Calculated properties

When Si3Ge (P-4m2) with Te on 3.12% of the Ge sites (3.8×10²⁰ cm⁻³) (ordered alloy, periodic array of neutral dopants, at the undoped r2SCAN lattice, no spin-orbit coupling) is calculated with r2SCAN meta-GGA (remark: the same calculation in HSE06 missed its lab check; the sampled k-points may miss some valleys), the optical effective mass of the undoped host with the same number of electrons added in a jellium background is 0.443 m₀ and the unscreened ω_p of the jellium-compensated pristine host at equal electron concentration is 1.53 eV.
When anatase TiO2 (I41/amd) with H/(H+O) = 3.12% (1.8×10²¹ cm⁻³) (neutral dopants in a periodic supercell, undoped r2SCAN lattice parameters, without SOC) is calculated with r2SCAN meta-GGA (remark: the same calculation in HSE06 missed its lab check), the m*_opt (undoped host, rigid bands, same electron concentration) is 1.11 m₀ and the unscreened plasma energy of the undoped host in the rigid-band approximation at the same electron concentration is 1.51 eV.
When Cd-doped GaAlAs2 (P-4m2, 6.25% of Ga sites substituted, 6.8×10²⁰ cm⁻³) (neutral dopants arranged periodically in an ordered alloy, fixed undoped r2SCAN cell, without spin-orbit interaction) is calculated with TASK on r²SCAN geometries (remark: the same calculation in HSE06 missed its lab check), the hole optical mass from rigid-band filling of the pure host to the same carrier concentration is 0.479 m₀ and the unscreened plasma energy E_p for an equal density of holes in the frozen band structure of the undoped crystal is 1.40 eV.
We ran HSE06 on r²SCAN geometries on BP (F-43m) with 6.25% of the B atoms replaced by Be (2.7×10²¹ cm⁻³) (neutral dopants in a periodic supercell, undoped r2SCAN lattice parameters, without SOC) (remark: this method missed its lab check) and found that its hole optical mass from rigid-band filling of the pure host to the same carrier concentration is 0.442 m₀ and its unscreened plasma energy E_p for an equal density of holes in the frozen band structure of the undoped crystal is 2.89 eV.
When BAs (F-43m) with 3.12% of the B atoms replaced by C (1.1×10²¹ cm⁻³) (neutral dopants in a periodic supercell, undoped r2SCAN lattice parameters, without SOC) is calculated with HSE06 on r²SCAN geometries (remark: this method missed its lab check), the m*_opt (undoped host, rigid bands, same electron concentration) is 0.368 m₀ and the unscreened plasma energy of the undoped host in the rigid-band approximation at the same electron concentration is 2.07 eV.
We ran r2SCAN meta-GGA on cubic SrTiO3 (Pm-3m) containing 1.0×10²¹ cm⁻³ substitutional Sb on Ti sites (6.25% site fraction) (neutral dopants in a periodic supercell, undoped r2SCAN lattice parameters, without SOC) (remark: the same calculation in HSE06 missed its lab check; forms that distort the whole host were lower) and found that its m*_opt (undoped host, rigid bands, same electron concentration) is 0.737 m₀ and its unscreened plasma energy of the undoped host in the rigid-band approximation at the same electron concentration is 1.40 eV.
We ran HSE06 on r²SCAN geometries on Si3Ge (P-4m2) with Be on 2.08% of the Si sites (7.5×10²⁰ cm⁻³) (ordered alloy, periodic array of neutral dopants, site beside 2 Si and 2 Ge, at the undoped r2SCAN lattice, site symmetry mm2, no spin-orbit coupling) (remark: this method missed its lab check; another form is close in energy, and other methods may prefer it) and found that its hole optical mass from rigid-band filling of the pure host to the same carrier concentration is 0.375 m₀ and its unscreened plasma energy E_p for an equal density of holes in the frozen band structure of the undoped crystal is 2.36 eV.
When BAs (F-43m) with C on 1.56% of the As sites (5.7×10²⁰ cm⁻³) (periodic array of neutral dopants, at the undoped r2SCAN lattice, no spin-orbit coupling) is calculated with TASK on r²SCAN geometries (remark: the same calculation in HSE06 missed its lab check), the hole optical mass from rigid-band filling of the pure host to the same carrier concentration is 0.292 m₀ and the unscreened plasma energy E_p for an equal density of holes in the frozen band structure of the undoped crystal is 1.64 eV.